According to DFT-PBE, Ba7Co4Ge9 (Fmm2, orthorhombic) has a total magnetic moment per atom of 0.00 μ_B/atom. According to DFT-PBEsol, Li2VSe2 (P-4m2) (spins alternating (001) planes) has a density of states N(E) averaged over approximately EF ± 0.4 eV of 0.452 states/eV per atom, a largest on-site spin moment of 2.478 μB and an energy relative to the solution obtained from ferromagnetic initial spins of 4.89 meV per V atom. At the DFT-PBE level, In3GaN4 (Pm) (+0.75% biaxial strain in the (001) plane) shows a total energy per atom referenced to zero strain of 1.120 meV atom⁻¹ and an average in-plane stress (σxx + σyy)/2 (tensile > 0) of 1.690 GPa. At the PET-MAD-S 1.6+D3(BJ) (machine-learned potential) level, HfPtS4 (P2/m) shows a B0 of 40 GPa. At the DFT-PBEsol level, GaB2N2P (P3m1, trigonal) shows a reciprocal of the direction-averaged inverse hole effective mass of 0.376 m_0. At the DFT (LDA) level, ZrNbTi2O8 (C222) (+1.6% biaxial strain in the (010) plane) (remark: doubtful: the average over energy may be far from the value at the Fermi level itself, and can even change the other way) shows a density of states N(E) averaged over approximately EF ± 0.4 eV of 0.355 states/eV per atom. According to DFT (LDA), ordered InAs0.5Sb0.5 (P-4m2, tetragonal) (remark: doubtful) has a c44 of 30.54 GPa, a Hill-averaged Poisson ratio of 0.306, an empirically estimated Vickers hardness of 3.513 GPa, a vL (polycrystal) of 3.795 km/s, an aggregate shear-wave velocity VS of 2.006 km/s and a Debye temperature from elastic constants of 213.4 K. At the PET-OMat-S (machine-learned potential) level, Pb2AlNbO6 (P4/mmm, tetragonal) (remark: without LO-TO splitting) shows an ω_max(Γ) of 684 cm-1. At the revTPSS level, Mg2HfGeO6 (R3) shows a computed direct gap Eg,dir of 3.892 eV. At the DFT-r2SCAN level, InGaAsSb (P3m1, trigonal) (shear strain of +4.5% between the [0001] and [1-100] directions) shows a lowest ω_opt(Γ) (< 0 if imaginary) of 42.22 cm-1. At the DFT (LDA) level, TaNb2N3 (C2/m, monoclinic) (pressure: 7.5 GPa) shows a density of states N(E) averaged over approximately EF ± 0.4 eV of 0.404 states/eV per atom. According to PET-OMat-S (machine-learned potential), TiNi3Al8 (C222, orthorhombic) has an average volume per atom of 15.5 Å³ per atom.